{"formula": "reactant complex (RC) of the protolysis AlH(CH3)2(g) + H2O2(g) → AlH(CH3)(OOH)(g) + CH4(g)", "case": "singlet", "xc": "ωB97X-D3(BJ)", "Al–C distance (bond broken in the reaction) [Å]": 1.96, "Al–C Mayer BO (bond cleaved in the reaction)": 1.05, "H–O distance (bond broken in the reaction) [Å]": 0.97, "H–O Mayer BO (bond cleaved in the reaction)": 0.94, "r(Al–O) for the bond made in the reaction [Å]": 2.05, "Al–O Mayer BO (bond made in the reaction)": 0.45}
{"formula": "Al(CH3CH(CH3)O)(CH3)(OH) + H2O → Al(CH3CH(CH3)O)(OH)2 + CH4 (gas phase)", "xc": "ωB97X-D3(BJ)", "reacting Al-C bond length in reactant 1 [Å]": 1.94, "Mayer's bond order for the reacting aluminum-carbon bond in the first-listed reactant": 1.11, "net charge on the Al atom in reactant 1 by Hirshfeld partitioning [e]": 0.64, "length of the reacting H–O bond in the second reactant [Å]": 0.96, "Mayer bond order of the reacting H-O bond in the second reactant": 1.00}
{"formula": "reactant complex of the gas-phase ligand exchange Ru(CH2CHCH2)2(cod) + Al(CH3)3 → Ru(CH2CHCH2)(CH3)(cod) + Al(CH2CHCH2)(CH3)2", "case": "singlet; cod: 1,5-cyclooctadiene", "xc": "ωB97X-D3(BJ)", "r(Al–C) for the bond made in the reaction [Å]": 2.58, "Al–C Mayer BO (bond made in the reaction)": 0.31}
{"formula": "intermediate of the gas-phase ligand exchange NiCp(NO) + Al(CH3)3 → Ni(CH3)(NO) + Al(CH3)2Cp", "case": "singlet, with both the old and the new bonds", "xc": "ωB97X-D3(BJ)", "remark": "spin-contaminated", "r(Al–C) for the bond made in the reaction [Å]": 2.47, "Al–C Mayer BO (bond made in the reaction)": 0.36}
{"formula": "gaseous AlMe2(hmds)⁺", "case": "doublet, cation of: (bis(trimethylsilyl)amido)dimethylaluminium", "xc": "ωB97X-D3(BJ)", "distance from the aluminum centre to a ligand carbon atom [Å]": 1.931, "r(Al-N) [Å]": 1.892, "θ_C-Al-C [degrees]": 134, "∠C–Al–N [degrees]": 113}
{"formula": "intermediate of the gas-phase reaction Al(CH3CH(CH3)O)(CH3)2 + Si(OH)3(Si(OH)3) → Al(CH3CH(CH3)O)(Si(OH)3)(CH3) + Si(OH)3(CH3)", "case": "singlet, whose only reacting bonds are the old Si-Si and the new Si-C; second reactant: a molecular model of an oxygen vacancy, which is an Si-Si bond; surface modeled: silica", "xc": "ωB97X-D3(BJ)", "Al–C distance (bond broken in the reaction) [Å]": 3.94, "Al–C Mayer BO (bond cleaved in the reaction)": 0.00, "length of the Si-Si bond cleaved in the reaction [Å]": 2.38, "Mayer index for the Si–Si bond that undergoes scission": 0.93, "r(Al–Si) for the bond made in the reaction [Å]": 4.66, "Al–Si Mayer BO (bond made in the reaction)": 0.00}
{"formula": "product complex of the gas-phase reaction Al(CH3CH(CH3)O)(CH3)2 + Si(NH2)(OSiH3)3 → Al(CH3CH(CH3)O)(CH3)(NH2) + Si(CH3)(OSiH3)3", "case": "singlet; second reactant: a molecular model of an amino group on oxide; surface modeled: silicon oxynitride", "xc": "ωB97X-D3(BJ)", "Al–C distance (bond broken in the reaction) [Å]": 4.22, "Al–C Mayer BO (bond cleaved in the reaction)": 0.00, "Si–N distance (bond broken in the reaction) [Å]": 3.66, "Si–N Mayer BO (bond cleaved in the reaction)": 0.00, "r(Al–N) for the bond made in the reaction [Å]": 1.80, "Al–N Mayer BO (bond made in the reaction)": 1.16}
{"formula": "activated complex in the gas-phase protolytic reaction Al(C2H5)3 + CH3C(O)OH → Al(CH3C(O)O)(C2H5)2 + C2H6", "case": "singlet path", "xc": "ωB97X-D3(BJ)", "breaking aluminum–carbon bond distance [Å]": 2.10, "Mayer bond order for the Al-C bond being cleaved": 0.69, "breaking hydrogen–oxygen bond distance [Å]": 1.16, "Mayer bond order for the H-O bond being cleaved": 0.57, "length of the forming Al–O bond [Å]": 1.89, "Mayer bond index for the forming Al-O bond": 0.63}
{"formula": "homogeneous gas reaction in which AlF3 and Ga(CH3)3 swap ligands to yield Al(CH3)F2 and Ga(CH3)2F", "xc": "ωB97X-D3(BJ)", "d(Al–C) of the new bond in the first product [Å]": 1.92, "Mayer's bond order for the new aluminum-carbon bond in the first-listed product": 1.13, "Hirshfeld atomic charge of aluminum in product 1 [e]": 0.73, "length of the newly formed Ga–F bond in the second product [Å]": 1.78, "Mayer bond order (MBO) of the newly formed Ga–F bond in the second product": 0.93, "q(Ga) (Hirshfeld, second product) [e]": 0.59}